Calculated properties

## CoSi2 in Fm-3m, free-standing 1.24 nm thick (100) film, 9 atomic layers, both faces Si-terminated, with 7.1 O atoms/nm² adsorbed in an ordered layer on the top face
DFT-r2SCAN results
remark: not checked against measurements; magnetic here, unlike the bulk, perhaps spuriously
surface binding energy per adsorbed O atom with respect to ½ O₂ (negative if favourable, not ZPE-corrected): -3.38 eV

## RuAl in Pm-3m, free-standing 1.12 nm thick (111) film, 13 atomic layers, both faces Al-terminated, with 6.5 O atoms/nm² adsorbed in an ordered layer on the top face
DFT-r2SCAN results
remark: not checked against measurements
surface binding energy per adsorbed O atom with respect to ½ O₂ (negative if favourable, not ZPE-corrected): -2.76 eV